Crystal  Symmetry  Theory  Remark  Energy of mixing from Rb2FBr and Rb2FCl in the P4/mbm structure [meV/atom]
Rb4F2BrCl  P4/m  SevenNet-0 (machine-learned potential)  doubtful: the cell and its end members may not have kept one structure  1.046